First-principles data

DFT (PBE) predicts that the HfTa2C3 (10-10) surface [P-3m1] (5.5 Å thick layer) has a work function of 4.66 eV.